Calculated properties

[DFT-r2SCAN] a-InGaZnO4 cooled at a rate of 3 × 10¹² K/s, Ga atom (bonded to 5 O; 3.58 Å from the defect) at an O vacancy (charge 0; the missing O was bonded to 3 In; nearest metals In at 1.7 Å, In at 2.1 Å, In at 2.4 Å, Ga at 2.9 Å and Ga at 3.5 Å) (remark: not checked against measurements; a learned potential made the glass; with the core hole its sign may differ): initial-state Ga 1s binding-energy shift (relative to its element's mean in the defect-free film) = 0.00 eV, initial-state Ga 1s binding-energy shift (relative to the same atom without the defect) = 0.05 eV
[DFT-r2SCAN] Ga2O3 (amorphous), Ga atom (bonded to 4 O; 3.47 Å from the defect) at interstitial H (charge +1; as a hydroxyl; nearest metals Ga at 2.3 Å, Ga at 2.6 Å, Ga at 2.7 Å, Ga at 2.8 Å and Ga at 2.9 Å) (remark: not checked against measurements; a learned potential made the glass; includes a lasting rearrangement of the glass; without the cell's charged background, about 0.2 eV higher per unit of positive charge; with the core hole its sign may differ): initial-state Ga 1s binding-energy shift (relative to its element's mean in the defect-free film) = 0.22 eV, initial-state Ga 1s binding-energy shift (relative to the same atom without the defect) = -0.04 eV